MnAu2Al (P6_3/mmc, No. 194), neutral Au_Al defect, 32-atom simulation cell, with respect to the elemental phases by PBEsol (remark: doubtful) -> E_form 1.27 eV
RuIn2BiO8 (Cmmm, No. 65), neutral V_In defect, 24-atom simulation cell, with respect to the elemental phases by r²SCAN (remark: doubtful: the reference from which the result counts may be unsound) -> E_form 7.39 eV
Ag2ZnAsS4 (I-4, No. 82), neutral V_Ag defect (site 1 of 2), 32-atom simulation cell, with respect to the elemental phases by HSE06 (remark: doubtful: it includes the strain energy of another functional's geometry) -> E_form 0.10 eV
layered antiperovskite Li7O2Br3, neutral V_Br defect (12-fold site), 24-atom simulation cell, with respect to the elemental phases by MACE-MPA-0 (machine-learned potential) -> E_form 3.36 eV
cesium zirconate (Cmcm, No. 63), neutral O_i defect, 36-atom simulation cell, with respect to the elemental phases by AM05 (remark: doubtful: it includes the strain energy of another functional's geometry) -> E_form -0.22 eV
Mg3GaAlN4 (Cc, No. 9), neutral Ga_Al defect, 36-atom simulation cell, with respect to the elemental phases by HSE06 (remark: doubtful: it includes the strain energy of another functional's geometry) -> E_form 2.01 eV
Ba3InS4Cl (I4/mcm, No. 140), neutral V_In defect, 36-atom simulation cell, with respect to the elemental phases by MACE-MPA-0 (machine-learned potential) -> E_form 3.38 eV
TiV2Ir (F-43m, No. 216), neutral Ti_V defect (next to 4 Ir and 4 V), 32-atom simulation cell, with respect to the elemental phases by vdW-DF2 (remark: doubtful: it includes the strain energy of another functional's geometry) -> E_form 0.01 eV
CoNiGe (Pmc21), neutral Ni-on-Ge antisite (next to 3 Co and 7 Ni), 24-atom cell, from the pure elements by PBEsol -> E_form 1.52 eV
Cu7P (Fm-3m, No. 225), neutral H_i defect, 32-site supercell, μ_Cu at the Cu-rich limit by PET-MAD-S 1.6 (machine-learned potential) -> E_form 0.43 eV
lutetium oxysulfide (P-3m1, No. 164), neutral O_i defect, 30-atom simulation cell, with respect to the elemental phases by PBEsol -> E_form -0.24 eV
Ni5Ge2 (Cccm, No. 66), neutral V_Ge defect, 28-site supercell, μ_Ni at the Ni-rich limit by LDA (remark: doubtful: it includes the strain energy of another functional's geometry) -> E_form 2.05 eV